[r²SCAN+U+rVV10] Cs₂CuVCl₆ (cesium copper vanadium chloride) (P-3m1): site moments (Cu) = -0.10 μB, site moments (V) = 1.82 μB
[r²SCAN] SrMgIrGe₂ (strontium magnesium iridium germanide) (I-4m2): electrons per atom (filled shells, Ir 5d) = 8.3, band centre from the Fermi level (filled shells, Ir 5d) = -2.48 eV, electrons per atom (filled shells, Ge 4s) = 1.6, band centre from the Fermi level (filled shells, Ge 4s) = -8.85 eV, electrons per atom (filled shells, Ge 4p) = 3.4, band centre from the Fermi level (filled shells, Ge 4p) = -2.89 eV
[r²SCAN] Na₅Nb₂F₁₃ (sodium niobium fluoride) (C2/m): nearest neighbours (Nb–F) = 2.01 Å, nearest neighbours (Na–F) = 2.28 Å
[r²SCAN] BaMg5In7 (Imm2): mean Bader basin volume (Ba) = 28.9 Å³, mean Bader basin volume (Mg) = 8.8 Å³, mean Bader basin volume (In) = 36.7 Å³
[r²SCAN] LaRuGa intermetallic (P4/nmm): mean Bader charge (La) = 1.32 e, mean Bader charge (Ru) = -0.89 e, mean Bader charge (Ga) = -0.43 e
[r²SCAN] Ru₃B (ruthenium boride) (Cmcm): formation energy = -0.12 eV/atom
[r²SCAN] TiMo₈ intermetallic (C2/m): shear modulus = 111 GPa, Young's modulus = 290 GPa, Poisson ratio = 0.31, density = 9.63 g/cm³, hydrostatic bulk modulus = 254 GPa, universal anisotropy index = 0.31
[r²SCAN] W3Mo (Fm-3m): volume = 15.8 Å³/atom
[r²SCAN] Ti₃Si (titanium silicide) (I-4): plasma frequency = 1.49 eV, rms Fermi velocity = 1.26 ×10⁵ m/s, resistivity times mean free path = 30.5 ×10⁻¹⁶ Ω m², lowest plasma frequency = 1.31 eV, highest plasma frequency = 1.79 eV, resistivity times mean free path along best axis = 21.2 ×10⁻¹⁶ Ω m²
[r²SCAN] LaZn₉Ga₃ intermetallic (C2/m): absorption of a small sphere in water (400 to 700 nm) = 8.1 μm²/μm³, absorption of a small sphere in water (700 to 1350 nm) = 2.4 μm²/μm³
[r²SCAN] Nb₂FeAl₃ intermetallic (P6₃/mmc): log moment slope with log volume = 1.29, hydrostatic bulk modulus = 158 GPa
[HSE] C₆H₄Cu₂N₂S₂ (Ama2): theoretical band gap = 2.49 eV
[r²SCAN] CuSc₄N₃ (copper scandium nitride) (P6₃/mmc): formation energy = -1.60 eV/atom
[r²SCAN] La₄Ru₂Cu intermetallic (Cm): formation energy = -0.21 eV/atom
[r²SCAN shifted to the HSE06 gap] Tm₅Ru₂O₁₂ (thulium ruthenium oxide) (C2/m): refractive index at long wavelengths = 2.25, electronic permittivity = 5.08, refractive index at 589 nm = 2.45, birefringence at long wavelengths = 0.250, birefringence at 589 nm = 0.502, onset of direct absorption at 1 per μm = 2.47 eV
[r²SCAN+rVV10] KSrCuBr₄ (potassium strontium copper bromide) (P2₁/m): mean Bader charge (K) = 0.86 e, mean Bader charge (Sr) = 1.59 e, mean Bader charge (Cu) = 0.48 e, mean Bader charge (Br) = -0.73 e